Calculated properties

With PBE0-D3(BJ)//ωB97X-D3(BJ), we obtain for the product complex of the gas-phase ligand exchange Ru(Me-amd)2(CO)2 + BH3 → RuH(Me-amd)(CO)2 + BH2N(C(CH3)(NCH3))(CH3) (singlet; Me-amd: N,N'-dimethylacetamidinate) (remark: not checked against measurements) an enthalpy change from the free reactants at 298 K of -315.8 kJ mol⁻¹.
With PW6B95-D3(BJ)//ωB97X-D3(BJ), we obtain for the reactant complex of the gas-phase oxidative addition Ni(CO)3 + CH3OH → NiH(CH3O)(CO)3 (singlet) (remark: not checked against measurements) an enthalpy change from the free reactants at 298 K of -19.4 kJ mol⁻¹.
With r2SCAN-D4//ωB97X-D3(BJ), we obtain for the product complex of the gas-phase protolysis Rh(cod)Cp + HI → Rh(cod)I + CpH (singlet; cod: 1,5-cyclooctadiene) (remark: not checked against measurements) an enthalpy change from the free reactants at 298 K of -35.3 kJ mol⁻¹.
Calculations on the product complex of the gas-phase protolysis Ni(CH2CHCH2)Cp + HI → Ni(CH2CHCH2)I + CpH (total electron spin 0) with ωB97M-V//ωB97X-D3(BJ) (remark: not checked against measurements) yield an enthalpy change from the free reactants at 298 K of -61.7 kJ mol⁻¹.
With PW6B95-D3(BJ)//ωB97X-D3(BJ), we obtain for the reactant complex of the gas-phase reaction CH3C(O)OH + Si(O)(OSiH3)2 → Si(OH)(OSiH3)2(OC(O)(CH3)) (singlet; second reactant: a molecular model of a silanone, which is an Si=O; surface modeled: silica) (remark: not checked against measurements) an enthalpy change from the free reactants at 298 K of -120.2 kJ mol⁻¹.
Calculations on the reactant complex of the gas-phase ligand exchange Al(CH3CH(CH3)O)(CH3)2 + Zn(C2H5)2 → Al(C2H5)(CH3)2 + Zn(CH3CH(CH3)O)(C2H5) (total electron spin 0) with PW6B95-D3(BJ)//ωB97X-D3(BJ) (remark: not checked against measurements) yield an enthalpy change from the free reactants at 298 K of -54.4 kJ mol⁻¹.
With r2SCAN-D4//ωB97X-D3(BJ), we obtain for the reactant complex of the gas-phase ligand exchange Cu(dmap)2 + SiH2Cl2 → Cu(dmap)Cl + SiH2ClOCH(CH2N(CH3)2)(CH3) (doublet; dmap: 1-dimethylamino-2-propoxide) (remark: not checked against measurements) an enthalpy change from the free reactants at 298 K of -58.9 kJ mol⁻¹.
Calculations on the complex of SiH3SiHCl2 with HN(CH3)2 resulting from gas-phase silyl group transfer between SiH3N(CH3)2 and SiH2Cl2 (total electron spin 0) with r2SCAN-D4//ωB97X-D3(BJ) (remark: not checked against measurements) yield an enthalpy change from the free reactants at 298 K of 16.3 kJ mol⁻¹.